DFT results

crystal & space group & system & theory & result \\
\hline
tetragonal CdMgSi2As4 & I-4, No. 82 & - & r²SCAN & rms thermal displacement of Mg atoms parallel to c at 298 K 0.125 Å; u_rms,⊥c(Mg, 298 K) 0.110 Å; rms thermal displacement of Cd atoms parallel to c at 298 K 0.127 Å; u_rms,⊥c(Cd, 298 K) 0.116 Å; rms thermal displacement of Si atoms parallel to c at 298 K 0.088 Å; u_rms,⊥c(Si, 298 K) 0.090 Å \\
orthorhombic HfGeS4 & Cmc21, No. 36 & absolute temperature 600 K & r²SCAN+rVV10 & median heat-carrier speed in the least thermally conductive direction 1.3 km/s; τ_median of heat carriers along the axis of smallest κ 37 ps \\